First-principles data

wurtzite GaN (space group P63mc), W on Ga's site, charge +1, 2 unpaired electrons, no free-carrier scattering, averaged over directions
functional: r²SCAN + T-matrix and Boltzmann transport
remark: this method missed its lab check on dopants that give free carriers; the defect's scattering is probably a little low; leaves out scattering by the defect's spin or reorientation
lattice thermal conductivity at 300 K (1e17 defects/cm³): 239 W/(m K)
lattice thermal conductivity at 300 K (1e18 defects/cm³): 231 W/(m K)
lattice thermal conductivity at 300 K (1e19 defects/cm³): 188 W/(m K)
lattice thermal conductivity at 300 K (1e20 defects/cm³): 95.1 W/(m K)
lattice thermal conductivity at 300 K (1e21 defects/cm³): 30.4 W/(m K)

amorphous multicomponent oxide with In, Ga and Zn cations in a mole ratio of 2:3:1, O atom (of a hydroxyl; neighbours Ga at 2.03 Å (which has 5 O), Ga at 2.05 Å (6 O), Ga at 2.28 Å (6 O); H at 0.978 Å; 0.98 Å from the defect) at interstitial H (charge +1; as a hydroxyl; nearest metals Ga at 2.4 Å, Ga at 2.5 Å, In at 2.7 Å, Ga at 2.9 Å and Ga at 3.0 Å)
functional: LAK ΔSCF on r²SCAN geometries
remark: a learned potential made the glass; without the cell's charged background, about 0.2 eV higher per unit of positive charge
core-level O 1s binding-energy shift (relative to its element's mean in the defect-free film): 1.44 eV

gaseous MnI(CO)2, name: dicarbonyliodomanganese
functional: G0W0@ωB97X-D3(BJ)//ωB97X-D3(BJ)
remark: not checked against measurements
binding energy of occupied level 13 (counted from the highest, with levels of like energy grouped): 16.4 eV
binding energy of occupied level 14 (counted from the highest, with levels of like energy grouped): 16.6 eV
binding energy of occupied level 15 (counted from the highest, with levels of like energy grouped): 17.0 eV
binding energy of occupied level 16 (counted from the highest, with levels of like energy grouped): 19.9 eV
binding energy of occupied level 17 (counted from the highest, with levels of like energy grouped): 19.9 eV
binding energy of occupied level 18 (counted from the highest, with levels of like energy grouped): 35.9 eV

monoclinic diarsenic triselenide, Re_{As}, occupying 4e with 3 Se neighbours at an average 2.43 Å
functional: r²SCAN+rVV10
remark: this charge state isn't settled
Bader charge of the Re atom (defect charge +2): 0.99 e
Bader charge of the Re atom (defect charge +1): 0.92 e

4H-SiC (space group P63mc), B on Si's site next to Mg on Si's site, 4H polytype, charge -1, spin 1, on the quasi-cubic site of Si and the quasi-cubic site of Si, about C1 symmetry, nucleus: Si with 4 C at 1.87 to 1.91 Å, 1.89 Å from the atom with the most spin
functional: r²SCAN on HSE06 geometries
remark: the ground state is unsure; the isotropic part lacks core polarization
isotropic ²⁹Si hyperfine coupling a: 14.7 MHz
axial ²⁹Si hyperfine coupling b (A∥ = a + 2b): -0.47 MHz

wurtzite aluminium nitride (space group P6_3mc), C_{N}-Ti_{Al} associate, charge +1, spin 1/2, about C3v symmetry, nucleus: Ti with 3 N at 1.92 Å and 1 C at 1.97 Å, part of the defect, 1.97 Å from the atom with the most spin
functional: HSE06
remark: transition-metal guests' couplings missed their lab check; the orbital term is left out, and may be large
axial ⁴⁷Ti hyperfine coupling b (A∥ = a + 2b): -7.90 MHz

gas-phase ligand-exchange reaction NbHF4 + SiH4 → NbH2F3 + SiH3F
functional: ωB97M-V//ωB97X-D3(BJ)
Eckart tunneling factor at the highest transition state (100 °C): 1.1
Eckart tunneling factor at the highest transition state (200 °C): 1
Eckart tunneling factor at the highest transition state (300 °C): 1
Eckart tunneling factor at the highest transition state (400 °C): 1

B1 magnesium monoxide, C_{O}, total magnetization (μB): 2 for q = +2, 3 for q = +1
functional: DD-r²SCAN
remark: one charge is never the lowest (negative U); such values missed their lab check
relaxation energy (charge +1, from the geometry of charge +2): 5.22 eV